Within DFT-HSE06, Sn2Ta in P6422 is found to have a calculated band gap of 0.00 eV.